r²SCAN run on ScTe (P63/mmc), Cd substituting for Sc, 1 in 16 finished: DOS near EF (about ±0.4 eV) = 0.682 states/eV per atom
PBEsol run on AlBN2 (C222), +3% biaxial strain in the (110) plane ({100} of the parent cubic lattice) finished: lattice parameter a = 3.843 Å, cell parameter along the b axis = 4.068 Å, cell parameter along the c axis = 8.470 Å